Calculated properties

Within r2SCAN+rVV10, Th3P4-type La3Te4(110) surface (terminated by half a layer of Te, with La beneath) is found to have a Δz of surface Te (positive away from the slab center) of -0.01 angstrom.